FePTe (No. 14) by r²SCAN → E_f -0.23 eV atom⁻¹
germanium(IV) selenide (No. 92) by HSE06 → E_f -0.25 eV atom⁻¹ [measured: GeSe2 (phase not stated): formation enthalpy = -93.2 kJ/mol, or -0.322 eV/atom (single crystal, 298.15 K, mean of two discrepant calorimetric methods, uncertainty 12 kJ/mol, fluorine combustion)]
ZrNb2MoSi4 (No. 166) by PET-OMAD-S (machine-learned potential) → E_f -0.31 eV atom⁻¹
Sc3Pd2Sn4 (P-6) by AM05 → E_f -0.68 eV atom⁻¹